First-principles data

When a pair of substitutional manganese (replacing cobalt) and interstitial carbon atoms in Co in Fm-3m (108-site supercell, 1.95 Å apart, sharing 4 host neighbours, C beside 5 Co, antiparallel moments) is calculated with RPBE on rescaled r²SCAN geometries (remark: not checked against measurements), the pair binding energy (positive when binding is favorable) is 0.113 eV.